When NbWSi₄ (C2/m) is calculated with GGA-PBE, the enthalpy of formation is -0.4 eV per atom.
When Li₂LaNdO₄ (I4̄m2) is calculated with GGA-PBEsol, the enthalpy of formation is -2.8 eV per atom.
We ran SevenNet-l3i5 (machine-learned potential) on Y₂AsPSe₈ (I4̄m2) and found that its enthalpy of formation is -0.7 eV per atom.
We ran GGA-PBEsol on SrBaOsO₄ (I4mm) and found that its enthalpy of formation is -2.1 eV per atom.
When MgSnS₃ (P1) is calculated with r²SCAN, the enthalpy of formation is -0.8 eV per atom.
When Ti₂ZrS₆ (P3̄m1) is calculated with r2SCAN+D3(BJ), the enthalpy of formation is -1.6 eV per atom.
When PbSO₄ (Pmn2₁) is calculated with SevenNet-l3i5 (machine-learned potential), the enthalpy of formation is -1.5 eV per atom. Experiment gives PbSO4 (BaSO4 type, Pnma) a formation enthalpy of -918.4 kJ/mol (298 K).
When ordered HfS₀.₅Se₁.₅ (P3m1) is calculated with PET-OMat-S+D3(BJ) (machine-learned potential), the enthalpy of formation is -1.4 eV per atom.
We ran GGA-PBE on ordered Hf₀.₂₅Zr₀.₇₅SiSe (I4mm) (remark: doubtful: it includes the strain energy of another functional's geometry) and found that its enthalpy of formation is -1.1 eV per atom.
When Er3Cr3Ge2As (P21/m) is calculated with GGA-PBE, the enthalpy of formation is -0.5 eV per atom.
We ran PET-OMat-S (machine-learned potential) on Mn2Co2N (Cmmm) and found that its enthalpy of formation is -0.1 eV per atom.
When TaNbAsP (Cm) is calculated with r²SCAN, the enthalpy of formation is -0.9 eV per atom.
When ThNi2Ge2 (P4/nmm) is calculated with r²SCAN, the enthalpy of formation is -0.7 eV per atom.
We ran PET-OMat-S+D3(BJ) (machine-learned potential) on ordered Cs₀.₅Rb₀.₅PbBr₃ (P4/mmm) and found that its enthalpy of formation is -1.5 eV per atom.
When LiAgO (F-43m) is calculated with LDA, the enthalpy of formation is -0.8 eV per atom.
We ran SevenNet-0 (machine-learned potential) on MgMnS2 (R3m) (remark: not the ground state) and found that its enthalpy of formation is -1.0 eV per atom.